Computed values

compound & symmetry & case & functional & result \\
\hline
ZrPt$_3$S$_2$Se$_6$ & P3m1, trigonal & neutral lithium at an interstitial site ($\mathrm{Li_{i}}$), 36 atoms per supercell & LDA & DOS within ~0.4 eV of E$_F$ 0.272 states/eV per atom \\
RbNbS$_3$ & Cmc2$_1$, orthorhombic & (010) slab, t$_{film}$ = 6.1 Å & PBEsol+DMFT & calculated E$_{gap}$ 0.54 eV \\